DFT results

- tetragonal B2VW2 (P4/mbm, tetragonal): SCAN DOS near EF (about ±0.2 eV) 0.396 states/eV per atom
- TaNb3N4 (Cmm2): DFT (r2SCAN) DOS near EF (about ±0.2 eV) 0.062 states/eV per atom
- tetragonal InIr2Zr (P4/mmm, tetragonal): LAK DOS near EF (about ±0.2 eV) 0.296 states/eV per atom
- tetragonal AlNb2 (I4/mmm, tetragonal): PBEsol+SOC DOS near EF (about ±0.2 eV) 1.046 states/eV per atom, average vF 2.836 10⁵ m/s